Simulation summary

With LAK on r2SCAN geometries, we obtain for an O atom (bonded to 2 In and 1 Ga at 1.89 to 2.16 Å) in InGaZnO$_4$ in a low-density amorphous state at 5.53 g/cm³ (undefected host, quenched structure no. 7) (remark: such values missed their lab check; a learned potential made the glass) a C_Q (e²qQ/h) of ¹⁷O of 5.13 MHz.

Calculations on an O atom (bonded to 2 In and 1 Ga; to 2 In, 1 Ga and 1 Zn without the defect; 3.84 Å from the defect) at interstitial H (charge +1; as a hydroxyl; nearest metals In at 2.6 Å, Ga at 2.6 Å, In at 2.6 Å, Ga at 2.6 Å and In at 2.9 Å) in amorphous 2:1:1 indium-gallium-zinc oxide with LAK on r2SCAN geometries (remark: such values missed their lab check; a learned potential made the glass; includes a lasting rearrangement of the glass) yield a C_Q (e²qQ/h) of ¹⁷O of 5.30 MHz.

With r²SCAN, we obtain for an O atom (bonded to 2 In and 1 Ga; 3.06 Å from the defect) at an O vacancy holding two H (charge +2; as one H on metal and a hydroxyl; the missing O was bonded to 2 In and 1 Ga; nearest metals In at 2.1 Å, In at 2.4 Å, Ga at 2.4 Å, Ga at 3.2 Å and Zn at 3.5 Å) in amorphous 3:1:2 indium-gallium-zinc oxide (remark: such values missed their lab check; a learned potential made the glass) a C_Q (e²qQ/h) of ¹⁷O of 5.63 MHz and an asymmetry parameter η of the electric field gradient tensor of 0.47.

Calculations on an O atom (bonded to 4 In at 2.11 to 2.34 Å) in amorphous indium gallium oxide with an atomic In:Ga ratio of 3:1 (undefected host, quenched structure no. 3) with LAK on r2SCAN geometries (remark: such values missed their lab check; a learned potential made the glass) yield a C_Q (e²qQ/h) of ¹⁷O of 1.35 MHz.

With LAK on r2SCAN geometries, we obtain for an O atom (bonded to 2 In and 1 Ga; 2.94 Å from the defect) at an O vacancy (charge +2; the missing O was bonded to 3 In; nearest metals In at 2.3 Å, In at 2.5 Å, In at 3.0 Å, In at 3.2 Å and In at 3.3 Å) in amorphous 5:1:6 indium-gallium-zinc oxide (remark: such values missed their lab check; a learned potential made the glass; includes a lasting rearrangement of the glass) a C_Q (e²qQ/h) of ¹⁷O of 6.25 MHz.

Calculations on an O atom (neighbours Ga at 1.88 Å (which has 4 O), Ga at 1.98 Å (4 O), Zn at 2.03 Å (4 O); 2.73 Å from the defect) at interstitial H (charge -1; as H on metal; nearest metals Ga at 1.6 Å, Zn at 2.0 Å, Ga at 2.6 Å, Ga at 2.9 Å and Ga at 3.0 Å) in amorphous 1:3:2 indium-gallium-zinc oxide with LAK on r2SCAN geometries (remark: such values missed their lab check; a learned potential made the glass; usually not the lowest form at this charge) yield a C_Q (e²qQ/h) of ¹⁷O of 4.87 MHz and an asymmetry parameter η of the electric field gradient tensor of 0.81.

With HSE06 on r2SCAN geometries, we obtain for an O atom (bonded to 1 In and 2 Ga; 3.05 Å from the defect) at interstitial H (charge -1; as a hydroxyl; nearest metals Ga at 2.3 Å, Ga at 2.6 Å, Ga at 2.7 Å, In at 2.8 Å and Ga at 3.1 Å) in amorphous indium gallium oxide with an atomic In:Ga ratio of 1:2 (remark: such values missed their lab check; a learned potential made the glass; metals trap two of the electrons, and in HSE06 such forms are almost never as stable as charge +1; includes a lasting rearrangement of the glass) a C_Q (e²qQ/h) of ¹⁷O of 5.44 MHz.

With LAK on r2SCAN geometries, we obtain for an O atom (bonded to 3 Ga; 3.17 Å from the defect) at an O vacancy (charge 0; the missing O was bonded to 4 Ga; nearest metals Ga at 1.5 Å, Ga at 1.8 Å, Ga at 2.3 Å, Ga at 2.3 Å and Ga at 3.4 Å) in amorphous form of Ga$_2$O$_3$ (remark: such values missed their lab check; a learned potential made the glass) a C_Q (e²qQ/h) of ¹⁷O of 4.00 MHz.

Calculations on an O atom (bonded to 1 Ga and 3 Zn; 2.98 Å from the defect) at interstitial H (charge -1; as H on metal; nearest metals Ga at 1.6 Å, In at 2.2 Å, Zn at 2.5 Å, In at 3.4 Å and Ga at 3.5 Å) in amorphous 1:1:4 indium-gallium-zinc oxide with LAK on r2SCAN geometries (remark: such values missed their lab check; a learned potential made the glass; usually not the lowest form at this charge; includes a lasting rearrangement of the glass) yield a C_Q (e²qQ/h) of ¹⁷O of 2.23 MHz.

Calculations on an O atom (bonded to 1 Ga and 2 Zn; 3.63 Å from the defect) at an O vacancy holding two H (charge 0; as two H on metals; the missing O was bonded to 1 Ga and 3 Zn; nearest metals Zn at 1.6 Å, Ga at 1.9 Å, Zn at 1.9 Å, Zn at 3.0 Å and Zn at 3.2 Å) in amorphous gallium zinc oxide with an atomic Ga:Zn ratio of 1:2 with HSE06 on r2SCAN geometries (remark: such values missed their lab check; a learned potential made the glass) yield a C_Q (e²qQ/h) of ¹⁷O of 3.88 MHz.

Calculations on an O atom (bonded to 3 In at 2.08 to 2.38 Å) in amorphous In2O3 (defect-free, quenched sample 4) with LAK on r2SCAN geometries (remark: such values missed their lab check; a learned potential made the glass) yield a C_Q (e²qQ/h) of ¹⁷O of 3.70 MHz.

Calculations on an O atom (bonded to 3 Ga; 3.14 Å from the defect) at an O vacancy (charge +2; the missing O was bonded to 1 In and 2 Ga; nearest metals Ga at 1.7 Å, Ga at 2.1 Å, In at 2.8 Å, Zn at 3.0 Å and Ga at 3.4 Å) in amorphous 1:4:1 indium-gallium-zinc oxide with r²SCAN (remark: such values missed their lab check; a learned potential made the glass) yield a C_Q (e²qQ/h) of ¹⁷O of 3.88 MHz and an asymmetry parameter η of the electric field gradient tensor of 0.51.

Calculations on an O atom (bonded to 3 In and 1 Zn at 2.00 to 2.32 Å) in amorphous 4:2:3 indium-gallium-zinc oxide (undefected host, quenched structure no. 5) with HSE06 on r2SCAN geometries (remark: such values missed their lab check; a learned potential made the glass) yield a C_Q (e²qQ/h) of ¹⁷O of 3.28 MHz.

Calculations on an O atom (bonded to 2 In and 1 Zn; 1.80 Å from the defect) at an O vacancy holding one H (charge +1; as H on metal; the missing O was bonded to 3 In and 1 Zn; nearest metals In at 2.0 Å, In at 2.3 Å, In at 2.5 Å, Zn at 2.6 Å and Zn at 2.6 Å) in amorphous indium zinc oxide with an atomic In:Zn ratio of 1:1 with r²SCAN (remark: such values missed their lab check; a learned potential made the glass) yield a C_Q (e²qQ/h) of ¹⁷O of 4.14 MHz and an asymmetry parameter η of the electric field gradient tensor of 0.52.

With HSE06 on r2SCAN geometries, we obtain for an O atom (bonded to 3 In and 1 Zn; 3.32 Å from the defect) at an O vacancy holding one H (charge -1; as H on metal; the missing O was bonded to 2 In, 1 Ga and 1 Zn; nearest metals In at 1.8 Å, In at 1.9 Å, In at 2.7 Å, In at 3.3 Å and Ga at 3.6 Å) in amorphous In-Ga-Zn oxide (In:Ga:Zn = 5:1:3) (remark: such values missed their lab check; a learned potential made the glass; it may ionize in a larger cell; metals trap two of the electrons, and in HSE06 such forms are almost never as stable as charge +1) a C_Q (e²qQ/h) of ¹⁷O of -1.96 MHz.

Calculations on an O atom (bonded to 2 In and 2 Zn; 3.59 Å from the defect) at an O vacancy (charge 0; the missing O was bonded to 2 In and 2 Zn; nearest metals Zn at 1.7 Å, In at 2.0 Å, In at 2.1 Å, Zn at 2.4 Å and In at 3.2 Å) in amorphous 1:1:2 indium-gallium-zinc oxide with HSE06 on r2SCAN geometries (remark: such values missed their lab check; a learned potential made the glass) yield a C_Q (e²qQ/h) of ¹⁷O of -2.07 MHz.

With r2SCAN with semicore states, we obtain for an O atom (bonded to 4 In at 2.17 to 2.31 Å) in amorphous In-Ga-Zn oxide (In:Ga:Zn = 4:1:1) (defect-free, quenched sample 2) (remark: such values missed their lab check; a learned potential made the glass) a C_Q (e²qQ/h) of ¹⁷O of -1.95 MHz.